DFT results

| compound | space group | case | theory | result |
|---|---|---|---|---|
| GeSiO4 | F-43m | - | SevenNet-l3i5+D3(BJ) (machine-learned potential) | cell volume per atom 19.0 Å³/atom |
| MgZnSe2 | P3m1 | - | hybrid DFT (HSE06) | calculated bandgap 2.62 eV |
| ordered Sn0.5Ge0.5 | R-3m, No. 166 | +3% (0001) biaxial strain | DFT (LDA) | DOS within ~0.2 eV of E_F 0.154 states/eV per atom; average v_F 4.946 10⁵ m/s; strain energy 16.14 meV/atom; average in-plane stress (tensile positive) 2.918 GPa |
| MnAl2Te4 | Fmm2 | -0.8% biaxial strain in the (001) plane | DFT-PBEsol | magnetic moment per atom 0.00 Bohr magnetons per atom |